Calculated properties

Within transition-state theory on r2SCAN+rVV10, the etch step *RuI + *I → RuI2(g) (the Ru is an adatom, and takes I from the terrace) on (0001) surface of ruthenium carrying 4.0 I per nm² on the terrace (1.01 nm² cell) (remark: not checked against measurements; the products lie above the transition state) is found to have a log10(k/s⁻¹) for barrier crossing at 25 °C of 7.9, a log10(k/s⁻¹) for barrier crossing at 250 °C of 9.9 and a log10(k/s⁻¹) for barrier crossing at 600 °C of 10.9.
The reaction O-H* + O-ZnCl* → (O)2Zn* + HCl (later ligand exchange; following O-H* + ZnCl2 → O-ZnCl* + HCl; the grafted Zn is bonded to one O and one OH of the surface) on a-SiO₂ with 4.1 OH/nm² (1.45 nm² cell) was studied in transition-state theory on HSE06-D3(BJ)//r2SCAN+rVV10 (remark: r2SCAN+rVV10 missed its lab check on barriers; a lower path may exist; may be largely strain; one patch of a glass that a learned potential made; the products lie above the transition state; the saddle may be that of another motion), where its log10(k/s⁻¹) at 100 °C equals -8.1, its log10(k/s⁻¹) at 200 °C equals -3.5, its log10(k/s⁻¹) at 300 °C equals -0.5 and its log10(k/s⁻¹) at 400 °C equals 1.6.
Within transition-state theory on rev-vdW-DF2//r2SCAN+rVV10, the reaction AsH2* + H* → AsH* + H2(g) (elimination from an adsorbed fragment; the group's H leaves with the other site's H) at two bonded surface atoms (Ge-AsH2 and Ge-H) on Si(110) slab with the remaining surface sites capped by H atoms (1.25 nm² cell) (remark: not checked against measurements; its electronic state is in doubt) is found to have a log10 of the barrier-crossing rate constant (k in s⁻¹) at 400 °C of 2.5, a log10 of the barrier-crossing rate constant (k in s⁻¹) at 600 °C of 5.2, a log10 of the barrier-crossing rate constant (k in s⁻¹) at 800 °C of 6.9 and a log10 of the barrier-crossing rate constant (k in s⁻¹) at 1000 °C of 8.0.
Within transition-state theory on r2SCAN+rVV10, the reaction Al(CH3)3(g) → Al(CH3)2* + CH3* (dissociative adsorption; Al(CH3)2 goes to the In rest atom and CH3 to the In adatom) at an adatom and the nearest rest atom (bare In and bare In) on clean InN(0001) surface with indium adatoms in a (2×2) arrangement (1.30 nm² cell) (remark: this method missed its lab check on barriers) is found to have a log10 of the rate constant in s⁻¹ from the adsorbed state at 400 °C of 11.4, a log10 of the rate constant in s⁻¹ from the adsorbed state at 550 °C of 11.8 and a log10 of the rate constant in s⁻¹ from the adsorbed state at 700 °C of 12.1.